Simulation summary

- w-AlN, vacancy–Zr defect pair (V_N–Zr_Al), q = +1, S = 1/2, approximate Cs symmetry: DD-PBE0 on HSE06 geometries net spin on all the Al atoms 0.33 electrons, net spin on all the N atoms 0.21 electrons, net spin on all the Zr atoms 0.46 electrons
- theta-Al2O3, vacancy–Mg defect pair (V_Al–Mg_Al), charge state -1, total spin 3/2, on two Al sites coordinated by 4 and 6 O atoms at average distances of 1.77 and 1.93 Å respectively, approximate point group Cs: DD-PBE0 on HSE06 geometries (remark: the ground state is unsure) net spin on all the Al atoms -0.05 electrons, net spin on all the Mg atoms 0.00 electrons, net spin on all the O atoms 3.05 electrons